With HSE06 hybrid DFT, we obtain for WSe6ICl6 (P-1) an electronic dielectric constant of 5.55, a RI of 2.36, an optical anisotropy Δn of 0.412, a below-gap reflectance of 0.163 and an electronic polarizability of 56.0 Å³ per formula unit.
Experimentally, GaSe (phase not stated) has an electronic permittivity of 6.55, a refractive index of 3 (at 514 nm) and a size of the birefringence of 0.35 (single crystal, approximate). Calculations on γ-gallium(II) selenide (R3m) with r2SCAN and r2SCAN+rVV10 yield an electronic dielectric constant of 6.86, a phonon contribution to the static permittivity of 2.10, a RI of 2.62, an optical anisotropy Δn of 0.331, a below-gap reflectance of 0.200 and an electronic polarizability of 7.74 Å³ per formula unit.
Calculations on MgVF<sub>6</sub> (P-1) with r2SCAN+U and HSE06 yield an electronic dielectric constant of 2.25, a phonon contribution to the static permittivity of 3.89, a RI of 1.50, an optical anisotropy Δn of 0.012, a below-gap reflectance of 0.040 and an electronic polarizability of 7.03 Å³ per formula unit.
With HSE06 hybrid DFT, we obtain for CaCd2As2 (P-3m1) an electronic dielectric constant of 11.0, a RI of 3.31, an optical anisotropy Δn of 0.064, a below-gap reflectance of 0.288 and an electronic polarizability of 22.2 Å³ per formula unit.
With HSE06 hybrid DFT, we obtain for Sr8P5F (I-4) an electronic dielectric constant of 6.46, a RI of 2.54, an optical anisotropy Δn of 0.064, a below-gap reflectance of 0.189 and an electronic polarizability of 59.2 Å³ per formula unit.
Calculations on Sc<sub>2</sub>TeSe<sub>2</sub> (Immm) with HSE06 hybrid DFT yield an electronic dielectric constant of 8.68, a RI of 2.95, an optical anisotropy Δn of 0.283, a below-gap reflectance of 0.243 and an electronic polarizability of 22.8 Å³ per formula unit.
With r2SCAN+U and HSE06, we obtain for Cr2(SO4)3 (R-3) an electronic dielectric constant of 2.92, a phonon contribution to the static permittivity of 3.20, a RI of 1.71, an optical anisotropy Δn of 0.001, a below-gap reflectance of 0.069 and an electronic polarizability of 19.7 Å³ per formula unit.
With HSE06 hybrid DFT, we obtain for K<sub>3</sub>BiO<sub>3</sub> (I-43m) an electronic dielectric constant of 2.88, a RI of 1.70, an optical anisotropy Δn of 0.000, a below-gap reflectance of 0.067 and an electronic polarizability of 14.0 Å³ per formula unit.
Measurements on PbZrO3 (Pbam) find an electronic permittivity of 4.8 and a refractive index of 2.2 (at 589 nm, greatest principal value). Calculations on PZO (PbZrO<sub>3</sub>) (Imma) with HSE06 hybrid DFT yield an electronic dielectric constant of 5.53, a RI of 2.35, an optical anisotropy Δn of 0.017, a below-gap reflectance of 0.163 and an electronic polarizability of 10.2 Å³ per formula unit.
With HSE06 hybrid DFT, we obtain for Co<sub>2</sub>(SeO<sub>3</sub>)F<sub>2</sub> (Pnma) an electronic dielectric constant of 3.17, a RI of 1.78, an optical anisotropy Δn of 0.128, a below-gap reflectance of 0.079 and an electronic polarizability of 9.77 Å³ per formula unit.
With HSE06 hybrid DFT, we obtain for Sr<sub>6</sub>CaSn(BO<sub>3</sub>)<sub>6</sub> (R-3) an electronic dielectric constant of 2.91, a RI of 1.70, an optical anisotropy Δn of 0.009, a below-gap reflectance of 0.068 and an electronic polarizability of 37.3 Å³ per formula unit.
Calculations on Ag<sub>3</sub>CuS<sub>2</sub> (I4<sub>1</sub>/a) with r2SCAN meta-GGA yield an electronic dielectric constant of 8.74, a phonon contribution to the static permittivity of 7.68, a RI of 2.96, an optical anisotropy Δn of 0.040, a below-gap reflectance of 0.245 and an electronic polarizability of 19.8 Å³ per formula unit.